DFT-r2SCAN gives a sheet of TiCl3 a lattice constant a of 6.173 Å, an avg. NN distance rNN of 2.424 Å and a thickness between the outermost atoms of 2.770 Å.
DFT-PBEsol gives TiMoSeS in P3m1, #156 a lattice constant a of 3.259 Å, a c-axis length of 6.600 Å, a calculated density of 6.972 g/cc, an avg. NN distance rNN of 2.458 Å, a shortest Mo–X distance (X in the first shell) of 2.439 Å and a maximum first-shell Mo–neighbour separation r_max of 2.603 Å.
DFT-PBEsol gives Sn3Sb2Te6 in C2/m, #12 (+1.5% biaxial strain parallel to (010)) a lattice constant a of 13.92 Å, a unit-cell parameter b of 6.157 Å, a c-axis length of 8.757 Å, a calculated density of 6.338 g/cc, an avg. NN distance rNN of 3.055 Å and a shortest Te–X distance (X in the first shell) of 3.028 Å.
DFT (LDA) gives RbAgF3 in Pm-3m a lattice constant a of 4.257 Å, a calculated density of 5.389 g/cc, an avg. NN distance rNN of 2.305 Å, a shortest Rb–X distance (X in the first shell) of 3.010 Å and a maximum first-shell Rb–neighbour separation r_max of 3.010 Å.